DFT results

formula	space group	case	method	remark	result
hydroxylated rutile SnO2(110), with 4.7 terminal OH and 4.7 bridging OH per nm²	-	ordered monolayer of the silanetriol C6H8O3Si (O-H* + R-Si(OH)3 → O-Si(OH)2R* + H2O, R = phenyl), packing density 3.11 molecules/nm², 2 per supercell	optB88-vdW on rev-vdW-DF2 geometries	not checked against measurements; sensitive to the slab's thickness; the silanes aren't cross-linked; includes a rearrangement of the surface	reaction energy per molecule relative to the uncoated surface and gas-phase molecules (negative = favorable) -0.95 eV
isolated slab with 6 metal-atom layers built from bulk P21/c HfO2 in the (-111) orientation	-	2×1 cell, bare faces, 2 yttrium in place of hafnium and 1 oxygen vacancy per 87 Å² cell, dopants in the first cation layer from the surface	one-shot HSE06 on r2SCAN+rVV10 orbitals and geometries	not checked against measurements; the k-mesh can miss a band edge	E_vac − E_VBM at the surface closest to the dopants 7.07 eV; energy from the valence band maximum to the vacuum level at the far face 7.60 eV; EEA at the dopant-side face 1.71 eV; electron affinity of the far surface 2.24 eV; calculated electronic band gap (counting any surface states) 5.36 eV
(111) face of bare silver	-	ordered monolayer of the phosphonic acid C12H27O3P (R-PO(OH)2 → RPO3* + H2, R = dodecyl), packing density 3.97 molecules/nm², 2 per supercell	rev-vdW-DF2	this kind of calculation missed its lab check	monolayer height, measured from the uncoated surface's highest atom to the molecules' highest atom with H omitted 13.6 Å
β-Si3N4(0001) with 6.0 NH2 and 6.0 NH per nm²	-	reaction N-H* + AlH3(NMe3) → N-AlH2(NMe3)* + H2 (first ligand exchange), 1.50 nm² cell	transition-state theory on HSE06-D3(BJ)//r2SCAN+rVV10	r2SCAN+rVV10 missed its lab check on barriers	decadic logarithm of the unimolecular rate constant (s⁻¹) for reaction of the adsorbed complex at 100 °C -0.7; decadic logarithm of the unimolecular rate constant (s⁻¹) for reaction of the adsorbed complex at 200 °C 2.2; decadic logarithm of the unimolecular rate constant (s⁻¹) for reaction of the adsorbed complex at 300 °C 4.0; decadic logarithm of the unimolecular rate constant (s⁻¹) for reaction of the adsorbed complex at 400 °C 5.4
elementary step Pt(acac)2* + O* → Pt(acac)* + CH3C(O)2CHC(CH3)O* (acac = acetylacetonate) on Pt(111)	-	acac: acetylacetonate	optB88-vdW//rev-vdW-DF2	the same calculation in rev-vdW-DF2 missed its lab check; the saddle is only one stage's, and another may be higher; DFT didn't follow the whole path	barrier height from the separately adsorbed reactants 1.68 eV
trinickel silicide	Pm-3m	Au incorporated on the Si sublattice (Au(Si))	DFT (r2SCAN)	-	partial charge on gold from Bader analysis -0.53 e; magnetic moment on the Au atom 0.02 Bohr magnetons; relaxation volume 8.6 Å3; minimum Au-Ni distance 2.54 Å
diamond-cubic germanium	-	vanadium substitutional, at the measured lattice, charge -1, spin 1, about Td symmetry, nucleus: Ge with 4 Ge at 2.44 to 2.45 Å, 6.19 Å from the atom with the most spin, mean of 12 alike	DD-PBE0 on HSE06 geometries	-	spin-up minus spin-down electron count in the atom's Voronoi cell -0.003 electrons
one S atom on free-standing graphene with a four-atom hole (one C and its three neighbours)	-	-	r2SCAN+rVV10	not checked against measurements; roughly relaxed, and needn't be a minimum or a saddle	energy with respect to the isolated atom, constrained at the neck of the widest channel 0.55 eV